Computed values

According to r²SCAN, BaCa₂SiO₅ in P4̄2m has a mean clamped-ion dielectric constant of 3.227, a directionally averaged long-wavelength refractive index of 1.796 and a birefringence (n_e − n_o) of 0.003.
According to r²SCAN, ordered SnSe₀.₅Te₀.₅ in Pmmn (fixed Pb₂SeTe cell) has a mean nearest-neighbor separation of 2.963 Å and an average of the 6 shortest interatomic distances from the Sn site of 3.187 Å.
According to r²SCAN, AgSb₂F₁₂ in P1̄ has an average DOS within approximately ±0.4 eV of the Fermi level of 0.209 states/eV per atom.
According to AM05, the strontium zinc cadmium fluoride SrZnCdF₆ in P312 has an average volume per atom of 16 A^3/atom.
According to r²SCAN, the sodium tin cadmium telluride Na₂SnCd₂Te₄ in C2/m has an E_f of -0.6 eV/atom.
According to rSCAN, the barium rhodium niobium oxide Ba₂RhNbO₆ in Fm3̄m (remark: doubtful: it includes the strain energy of another functional's geometry) has an E_f of -2.6 eV/atom.
At the HSE level, the manganese vanadium selenide MnVSe₄ in P2/m shows a calculated E_g of 0.0 eV.
According to PET-OMAD-S (machine-learned potential), Zn2SnSiN4 in Pm has an average volume per atom of 12 A^3/atom.
According to HSE, the Pt-Ag compound Pt₅Ag₄ in I4/mmm has an average volume per atom of 16 A^3/atom.
At the HSE level, SrSiSO6 in P312 (remark: doubtful: it includes the strain energy of another functional's geometry) shows an E_f of -2.1 eV/atom.
According to HSE, the barium titanium selenide BaTiSe₃ in P4mm has an average DOS within approximately ±0.2 eV of the Fermi level of 0.042 states/eV per atom.
According to LAK, the Ti-Ru-Ni compound TiRuNi₂ in P4/mmm has an average volume per atom of 13 A^3/atom.
At the DFT-LDA level, the Ca-Pt-In compound CaPtIn₅ in P4/mmm shows an average volume per atom of 22 A^3/atom.
According to OFR2, Ag₂Ga₂S₃Te in C2 has a calculated E_g of 1.0 eV.
At the r²SCAN level, D022 VAl3 in I4/mmm (+1% biaxial strain in the (110) plane) (remark: without LO-TO splitting) shows a highest optical phonon frequency at Γ of 405 cm⁻¹.
At the mTASK level, TiSn₃S₆Te₂ in P3m1 shows an average DOS within approximately ±0.4 eV of the Fermi level of 0.164 states/eV per atom.
According to HSE, the Ni-Pd-Ag compound NiPd₃Ag in C2/c has an average volume per atom of 15 A^3/atom.
At the HSE level, the lead titanium oxide PbTiO₃ in Imma shows a largest normal-mode wavenumber at the simulation cell's Brillouin-zone center of 822.9 cm⁻¹.
According to mBEEF, Y2ZrN3 in P-3m1 has an E_f of -1.9 eV/atom.
At the PBEsol+DMFT level, WMoIrPt in Pmmm shows a largest lasting magnetic moment of any d shell in the paramagnetic regime of 0.119 Bohr magnetons, a largest instantaneous d-shell moment m_inst of 1.742 Bohr magnetons and a quasiparticle mass renormalisation of 1.069.
According to DFT-LDA, the Ba-Y-Ag compound BaYAg₄ in C2/m has a calculated E_g of 0.0 eV.
At the rSCAN level, the titanium germanide TiGe₂ in P6₂22 shows an average DOS within approximately ±0.2 eV of the Fermi level of 0.432 states/eV per atom.
According to HSE12s, TaZr₂SiC₄ in P3m1 (under 4.5 GPa) has a calculated E_g of 0.0 eV.
According to HSE, the calcium cadmium zinc sulfide CaCdZn₂S₄ in Amm2 ([100] axis strained uniaxially by -1.5%) has a calculated lowest direct band-gap energy E_dir of 2.747 eV.
According to MGGAC, the scandium zirconium magnesium nitride ScZr₂MgN in P4/mmm ((001) biaxial strain, ε = +1.6%) has an average DOS within approximately ±0.2 eV of the Fermi level of 0.455 states/eV per atom.
At the WC level, the zirconium titanium oxide Zr₃TiO in Pm3̄m shows an average volume per atom of 17 A^3/atom.
At the r²SCAN level, Ag₂BiAsO₆ in C2 (uniaxial strain ∥ [100]: +2.4%, transverse dimensions constant) shows a frequency of the lowest Γ-point optical mode (negative values denote imaginary frequencies) of 61.53 cm⁻¹.
At the HSE06+BSE level, wolframite-type GaTaO₄ in P2/c ([100] axis strained uniaxially by -0.5%) shows an index of refraction n at a wavelength of 589 nm accounting for electron-hole attraction of 2.266.
At the r2SCAN+SOC level, the Ta-Cu compound Ta₃Cu₂ in I4/mmm (fixed V₃Cu₂ cell) shows an average DOS within approximately ±0.2 eV of the Fermi level of 0.484 states/eV per atom.
According to r2SCAN+D3(BJ)-ATM, MgHgCdS3 in Imm2 has an average volume per atom of 24 A^3/atom.
At the DFT-LDA level, Fe4Pt5 in I4/mmm shows an average DOS within approximately ±0.2 eV of the Fermi level of 1.221 states/eV per atom, a spin polarisation in the vicinity of the Fermi level of -51.44 % and a largest local spin magnetic moment μ_spin of 2.823 Bohr magnetons.
According to r²SCAN, the barium aluminum oxide BaAl₂O₄ in I4₁/a (remark: without LO-TO splitting) has a highest optical phonon frequency at Γ of 724 cm⁻¹.